Computed values

Task: estimate the transition-state theory on optB88-vdW//r2SCAN+rVV10 result for the reaction [C4H9S]* + MoCl5 → Cl* + [C4H9S]MoCl4 at a full inhibitor layer of butanethiol (bound by BuSH → C4H9S* + ½ H2; 6.5 per nm²) on bare NiAl(110) (0.92 nm² cell, gas at 10 Pa) (remark: not checked against measurements; an inhibitor lifts off the surface, over an unknown barrier; from a constrained structure, not a true saddle; includes a rearrangement of the surface; the adsorbed precursor is ionized, so this holds only at about one per cell; the top is only an upper limit; the top may be a constrained point on the way into the layer; with estimated vibrations).
Answer: Arrhenius Ea of the reaction from the adsorbed state at 400 °C 2.26 eV and common logarithm of the forward reaction rate coefficient (per second, from the adsorbed state) at 400 °C -4.3

Task: estimate the transition-state theory on optB88-vdW//r2SCAN+rVV10 result for the reaction Hf(OtBu)4 → Hf(OtBu)3* + OtBu* (Hf(OtBu)4 = tetrakis(tert-butoxo)hafnium) on clean TiN(100) (1.78 nm² periodic slab, gas held at 10 Pa) (remark: r2SCAN+rVV10 missed its lab check on sticking probabilities; crowded by its periodic images).
Answer: Arrhenius Ea of the reaction from the adsorbed state at 250 °C 1.73 eV, common logarithm of the forward reaction rate coefficient (per second, from the adsorbed state) at 250 °C -2.1, log10 of the reverse rate constant in s⁻¹ at 250 °C 4.5 and log10 of the site-normalised forward rate (s⁻¹) at 250 °C, reverse step neglected -2.1

Q: What does transition-state theory on HSE06-D3(BJ)//r2SCAN+rVV10 give for the reaction Ru(tmm)(CO)3 → Ru(tmm)(CO)2* + CO (Ru(tmm)(CO)3 = tricarbonyl(trimethylenemethane)ruthenium) on amorphous HfO2 with 6.7 F per nm² (1.19 nm² cell, gas at 10 Pa) (remark: r2SCAN+rVV10 missed its lab check on sticking probabilities; one patch of a glass that a learned potential made; the slab has a lower form)?
A: The Arrhenius Ea of the reaction from the adsorbed state at 250 °C is 1.91 eV, the common logarithm of the forward reaction rate coefficient (per second, from the adsorbed state) at 250 °C is -5.6, the log10 of the reverse rate constant in s⁻¹ at 250 °C is 11.4 and the log10 of the reactive sticking coefficient at 250 °C is -13.3.

Task: estimate the transition-state theory on optB88-vdW//r2SCAN+rVV10 result for the reaction O-H* + HfCl4 → O-HfCl3* + HCl at a full inhibitor layer of (dimethylamino)dimethyl(3,3,3-trifluoropropyl)silane (bound by SiMe2(C2H4CF3)(NMe2) + H* → SiC5H10F3* + C2H7N; 2.1 per nm²), less one molecule per cell, on amorphous SiO₂ surface with an OH density of 4.1 nm⁻² (1.45 nm² periodic slab, gas held at 10 Pa) (remark: not checked against measurements; one patch of a glass that a learned potential made; the slab has a lower form; with estimated vibrations).
Answer: Arrhenius Ea of the reaction from the adsorbed state at 250 °C 0.55 eV, common logarithm of the forward reaction rate coefficient (per second, from the adsorbed state) at 250 °C 7.9, log10 of the reverse rate constant in s⁻¹ at 250 °C 9.6, Ea for desorption of the gaseous product (Arrhenius, 250 °C) 0.37 eV, lg(k_des/s⁻¹) for gaseous product desorption, T = 250 °C 12.1 and log10 of the reactive sticking coefficient at 250 °C -0.4

Q: What does transition-state theory on HSE06-D3(BJ)//r2SCAN+rVV10 give for the reaction MoOCl3* + H2 → MoHOCl2* + HCl on amorphous MoO3 with 4.1 OH per nm² (a model of molybdenum's native oxide), carrying the product of MoOCl4 → MoOCl3* + Cl* (1.46 nm² periodic slab, gas held at 10 Pa) (remark: not checked against measurements; a higher saddle may lie on the way; a lower path may exist; one patch of a glass that a learned potential made; the precursor's own reaction is doubtful)?
A: The Arrhenius Ea of the reaction from the adsorbed state at 250 °C is 1.31 eV, the common logarithm of the forward reaction rate coefficient (per second, from the adsorbed state) at 250 °C is -3.9, the log10 of the reverse rate constant in s⁻¹ at 250 °C is 7.8 and the log10 of the reactive sticking coefficient at 250 °C is -15.7.

Q: What does transition-state theory on optB88-vdW//r2SCAN+rVV10 give for the reaction F* + HfCl4 → Cl* + HfFCl3 at a full inhibitor layer of (dimethylamino)trimethylsilane (bound by SiMe3(NMe2) → SiMe3(NMe2)*; 0.9 per nm²) on amorphous Al₂O₃ bearing 7.2 fluorine atoms per square nanometer (1.11 nm² periodic slab, gas held at 10 Pa) (remark: not checked against measurements; from a constrained structure, not a true saddle; one patch of a glass that a learned potential made; the slab has a lower form; with estimated vibrations)?
A: The Arrhenius Ea of the reaction from the adsorbed state at 250 °C is 0.71 eV, the common logarithm of the forward reaction rate coefficient (per second, from the adsorbed state) at 250 °C is 6.3, the log10 of the reverse rate constant in s⁻¹ at 250 °C is 6.6 and the log10 of the reactive sticking coefficient at 250 °C is -0.1.

Q: What does transition-state theory on r2SCAN+rVV10 give for the reaction HfCp2Me2 → C12H15Hf* + H* (by C-H scission; HfCp2Me2 = bis(cyclopentadienyl)dimethylhafnium) at a full inhibitor layer of 3-hexyne (bound by hexyne → C6H9* + ½ H2; 3.2 per nm²), less one molecule per cell, on clean (0001) facet of Ru (1.57 nm² periodic slab, gas held at 10 Pa) (remark: not checked against measurements; with estimated vibrations)?
A: The Arrhenius Ea of the reaction from the adsorbed state at 250 °C is 1.38 eV, the log10 of the prefactor of the reaction from the adsorbed state in s⁻¹ at 250 °C is 10.6, the common logarithm of the forward reaction rate coefficient (per second, from the adsorbed state) at 250 °C is -2.7, the log10 of the reverse rate constant in s⁻¹ at 250 °C is 7.4 and the log10 of the reactive sticking coefficient at 250 °C is -15.8.

Q: What does transition-state theory on r2SCAN+rVV10 give for the reaction Ru(tmm)(CO)3 → Ru(tmm)(CO)2* + CO (Ru(tmm)(CO)3 = tricarbonyl(trimethylenemethane)ruthenium) on Si(100)-(2×1), with one NH2 and one H on each dimer, and every NH2 on the same side of the row (1.18 nm² cell, gas at 10 Pa) (remark: this method missed its lab check on sticking probabilities)?
A: The Arrhenius Ea of the reaction from the adsorbed state at 250 °C is 1.69 eV, the log10 of the prefactor of the reaction from the adsorbed state in s⁻¹ at 250 °C is 13.1, the common logarithm of the forward reaction rate coefficient (per second, from the adsorbed state) at 250 °C is -3.1, the log10 of the reverse rate constant in s⁻¹ at 250 °C is 4.6 and the log10 of the reactive sticking coefficient at 250 °C is -16.4.

Q: What does transition-state theory on r2SCAN+rVV10 give for the reaction MoO2(acac)2 → MoO(acac)2* + O* (MoO2(acac)2 = bis(acetylacetonato)dioxomolybdenum) at a full inhibitor layer of (dimethylamino)trimethylsilane (bound by SiMe3(NMe2) → SiC5H14N* + ½ H2; 2.0 per nm²) on clean (110) facet of W (1.48 nm² periodic slab, gas held at 10 Pa) (remark: not checked against measurements; the inhibitors move aside, over an unknown barrier; with estimated vibrations)?
A: The Arrhenius Ea of the reaction from the adsorbed state at 250 °C is 0.72 eV, the log10 of the prefactor of the reaction from the adsorbed state in s⁻¹ at 250 °C is 13.4, the common logarithm of the forward reaction rate coefficient (per second, from the adsorbed state) at 250 °C is 6.5, the log10 of the reverse rate constant in s⁻¹ at 250 °C is 1.0 and the log10 of the reactive sticking coefficient at 250 °C is 0.0.

Task: estimate the transition-state theory on r2SCAN+rVV10 result for the reaction [C2H3O2]* + MoCl5 → Cl* + [C2H3O2]MoCl4* at a full inhibitor layer of acetic acid (bound by AcOH + OH* → C2H3O2* + H2O; 5.7 per nm²) on OH-covered wurtzite CoO(0001) (5.7 bridging OH/nm²) as a model for the native oxide on Co (1.40 nm² periodic slab, gas held at 10 Pa) (remark: not checked against measurements; from a constrained structure, not a true saddle; its electronic state is in doubt; the adsorbed precursor is ionized, so this holds only at about one per cell; the top may be a constrained point on the way into the layer; with estimated vibrations).
Answer: Arrhenius Ea of the reaction from the adsorbed state at 400 °C 1.06 eV, common logarithm of the forward reaction rate coefficient (per second, from the adsorbed state) at 400 °C 4.2 and log10 of the site-normalised forward rate (s⁻¹) at 400 °C, reverse step neglected -2.3

Q: What does transition-state theory on rev-vdW-DF2//r2SCAN+rVV10 give for the reaction O-H* + Ru(acac)3 → O-Ru(acac)2* + Hacac (Ru(acac)3 = tris(acetylacetonato)ruthenium) on hydroxylated monoclinic ZrO2(-111), with 4.5 bridging OH per nm² (1.33 nm² cell, gas at 10 Pa) (remark: this method missed its lab check on sticking probabilities; a lower, reacted state exists; crowded by its periodic images)?
A: The Arrhenius Ea of the reaction from the adsorbed state at 250 °C is 0.95 eV, the common logarithm of the forward reaction rate coefficient (per second, from the adsorbed state) at 250 °C is 3.2, the log10 of the reverse rate constant in s⁻¹ at 250 °C is 3.9 and the log10 of the reactive sticking coefficient at 250 °C is -8.0.

Task: estimate the transition-state theory on rev-vdW-DF2//r2SCAN+rVV10 result for the reaction MoF6 → MoF5* + F* at a full inhibitor layer of 3-hexyne (bound by hexyne → C6H9* + ½ H2; 3.3 per nm²) on clean (110) facet of Mo (1.54 nm² periodic slab, gas held at 10 Pa) (remark: not checked against measurements; from a constrained structure, not a true saddle; the adsorbed precursor is ionized, so this holds only at about one per cell; the rate leaves out the wait in a deeper state, so may be far too fast; the top may be a constrained point on the way into the layer; with estimated vibrations).
Answer: Arrhenius Ea of the reaction from the adsorbed state at 400 °C 1.02 eV and log10 of the site-normalised forward rate (s⁻¹) at 400 °C, reverse step neglected 1.3

Q: What does transition-state theory on ωB97M-V//r2SCAN+rVV10 give for the reaction Ru(tmm)(CO)3 → RuC7H6O3* (in which the surface's O-H bond parts; Ru(tmm)(CO)3 = tricarbonyl(trimethylenemethane)ruthenium) on La₂O₃(0001) (hexagonal, hydroxylated, 10.0 OH/nm²) (1.20 nm² periodic slab, gas held at 10 Pa) (remark: r2SCAN+rVV10 missed its lab check on sticking probabilities; includes a rearrangement of the surface; the slab has a lower form; the surface has many forms, and lower ones may exist)?
A: The Arrhenius Ea of the reaction from the adsorbed state at 250 °C is 0.72 eV, the common logarithm of the forward reaction rate coefficient (per second, from the adsorbed state) at 250 °C is 5.0 and the log10 of the site-normalised forward rate (s⁻¹) at 250 °C, reverse step neglected is -1.8.

Q: What does transition-state theory on r2SCAN+rVV10 give for the reaction [C4H9S]* + HfCp(OMe)3 → OMe* + [C4H9S]Hf(C5H5)(OMe)2 (HfCp(OMe)3 = (cyclopentadienyl)trimethoxohafnium) at a full inhibitor layer of butanethiol (bound by BuSH → C4H9S* + ½ H2; 6.1 per nm²), less one molecule per cell, on clean (111) facet of Cu (1.48 nm² periodic slab, gas held at 10 Pa) (remark: not checked against measurements; from a constrained structure, not a true saddle; with estimated vibrations)?
A: The Arrhenius Ea of the reaction from the adsorbed state at 250 °C is 3.04 eV, the log10 of the prefactor of the reaction from the adsorbed state in s⁻¹ at 250 °C is 10.5, the common logarithm of the forward reaction rate coefficient (per second, from the adsorbed state) at 250 °C is -18.8 and the log10 of the reactive sticking coefficient at 250 °C is -30.3.

Q: What does transition-state theory on rev-vdW-DF2//r2SCAN+rVV10 give for the reaction HfCp2Cl2 → Hf(C5H5)2Cl* + Cl* (HfCp2Cl2 = dichlorobis(cyclopentadienyl)hafnium) on clean distorted cubic-phase TaN(100) (1.54 nm² periodic slab, gas held at 10 Pa) (remark: this method missed its lab check on sticking probabilities; a structure isn't fully relaxed; its electronic state is in doubt; the ideal slab's distortion is peculiar to this cell)?
A: The Arrhenius Ea of the reaction from the adsorbed state at 250 °C is 0.31 eV, the common logarithm of the forward reaction rate coefficient (per second, from the adsorbed state) at 250 °C is 9.6, the log10 of the reverse rate constant in s⁻¹ at 250 °C is 7.5 and the log10 of the site-normalised forward rate (s⁻¹) at 250 °C, reverse step neglected is 4.1.

Q: What does transition-state theory on rev-vdW-DF2//r2SCAN+rVV10 give for the reaction Hf(MeCp)2Me(OMe) → Hf(MeCp)2(OMe)* + Me* (Hf(MeCp)2Me(OMe) = methoxo(methyl)bis(methylcyclopentadienyl)hafnium) on clean (111) facet of Pt (1.07 nm² periodic slab, gas held at 10 Pa) (remark: this method missed its lab check on sticking probabilities; a higher saddle may lie on the way; an approximate top, which may be no true saddle; its electronic state is in doubt; the saddle may be that of another motion; with estimated vibrations)?
A: The Arrhenius Ea of the reaction from the adsorbed state at 250 °C is 0.32 eV, the common logarithm of the forward reaction rate coefficient (per second, from the adsorbed state) at 250 °C is 10.0, the log10 of the reverse rate constant in s⁻¹ at 250 °C is -4.2 and the log10 of the reactive sticking coefficient at 250 °C is 0.0.

Q: What does transition-state theory on optB88-vdW//r2SCAN+rVV10 give for the reaction Ru(EtCp)2 → Ru(EtCp)* + EtCp* (Ru(EtCp)2 = bis(ethylcyclopentadienyl)ruthenium) at a full inhibitor layer of (dimethylamino)trimethylsilane (bound by SiMe3(NMe2) → SiC5H14N* + ½ H2; 0.9 per nm²) on clean NiSi(010) (Pnma setting, b the shortest axis) (1.13 nm² periodic slab, gas held at 10 Pa) (remark: not checked against measurements; from a constrained structure, not a true saddle; the slab has a lower form; with estimated vibrations)?
A: The Arrhenius Ea of the reaction from the adsorbed state at 250 °C is 2.10 eV, the common logarithm of the forward reaction rate coefficient (per second, from the adsorbed state) at 250 °C is -7.2, the log10 of the reverse rate constant in s⁻¹ at 250 °C is -8.8 and the log10 of the reactive sticking coefficient at 250 °C is -12.7.

Task: estimate the transition-state theory on optB88-vdW//r2SCAN+rVV10 result for the reaction N-H* + RuCp2 → N-Ru(C5H5)* + CpH (RuCp2 = bis(cyclopentadienyl)ruthenium) on β-Si3N4(0001) with 6.0 Cl and 6.0 NH per nm² (1.50 nm² cell, gas at 10 Pa) (remark: r2SCAN+rVV10 missed its lab check on sticking probabilities; a higher saddle may lie on the way).
Answer: Arrhenius Ea of the reaction from the adsorbed state at 250 °C 4.50 eV, common logarithm of the forward reaction rate coefficient (per second, from the adsorbed state) at 250 °C -30.7 and log10 of the reactive sticking coefficient at 250 °C -42.6

Q: What does transition-state theory on r2SCAN+rVV10 give for the reaction Ru(EtCp)2 → C14H17Ru* + H* (by C-H scission; Ru(EtCp)2 = bis(ethylcyclopentadienyl)ruthenium) at a full inhibitor layer of butanethiol (bound by BuSH → C4H9S* + ½ H2; 7.0 per nm²), less one molecule per cell, on clean (111) facet of Rh (0.99 nm² periodic slab, gas held at 10 Pa) (remark: not checked against measurements; a higher saddle may lie on the way; r2SCAN+rVV10's magnetism here may be an artefact; the reference layer relaxed to a lower form; with estimated vibrations)?
A: The Arrhenius Ea of the reaction from the adsorbed state at 250 °C is 3.46 eV, the log10 of the prefactor of the reaction from the adsorbed state in s⁻¹ at 250 °C is 13.0, the common logarithm of the forward reaction rate coefficient (per second, from the adsorbed state) at 250 °C is -20.3, the log10 of the reverse rate constant in s⁻¹ at 250 °C is 9.6 and the log10 of the reactive sticking coefficient at 250 °C is -32.7.

Q: What does transition-state theory on rev-vdW-DF2//r2SCAN+rVV10 give for the reaction CoCp(CO)2 → Co(C5H5)(CO)* + CO* (CoCp(CO)2 = dicarbonyl(cyclopentadienyl)cobalt) at a full inhibitor layer of (dimethylamino)trimethylsilane (bound by SiMe3(NMe2) → SiC5H14N* + ½ H2; 2.0 per nm²) on bare Co(0001) (1.47 nm² cell, gas at 10 Pa) (remark: not checked against measurements; from a constrained structure, not a true saddle; with estimated vibrations)?
A: The Arrhenius Ea of the reaction from the adsorbed state at 250 °C is 0.44 eV, the common logarithm of the forward reaction rate coefficient (per second, from the adsorbed state) at 250 °C is 8.9, the log10 of the reverse rate constant in s⁻¹ at 250 °C is 7.6 and the log10 of the site-normalised forward rate (s⁻¹) at 250 °C, reverse step neglected is 4.2.

Task: estimate the transition-state theory on ωB97M-V//r2SCAN+rVV10 result for the reaction Ru(C5H5)* + H2 → RuH(C5H5)* + H* (with that H on an atom that held the fragment) on a-Ta₂O₅ (4.7 OH nm⁻²) holding the O-Ru(C₅H₅)* left by the reaction of bis(cyclopentadienyl)ruthenium with O-H*, which releases cyclopentadiene (1.27 nm² periodic slab, gas held at 10 Pa) (remark: not checked against measurements; a bond of the adsorbed molecule is much longer than in the gas; one patch of a glass that a learned potential made; the adsorbed and transition states count from slightly different forms of the surface; the slab has a lower form).
Answer: Arrhenius Ea of the reaction from the adsorbed state at 250 °C 1.30 eV, common logarithm of the forward reaction rate coefficient (per second, from the adsorbed state) at 250 °C 0.5 and log10 of the site-normalised forward rate (s⁻¹) at 250 °C, reverse step neglected -5.3